DFT results

self-trapped holes (a peroxide at charge +2) in amorphous Ga-Zn oxide (Ga:Zn = 1:1) / DFT-r2SCAN (remark: a learned potential made the glass; not checked against measurements, and a related check on crystals missed) / σ[ε(+2/0)] across sites at the VBM 0.23 eV / standard deviation σ of the height of the (+2/0) defect transition level above the valence band edge, over sites at the VB top 0.19 eV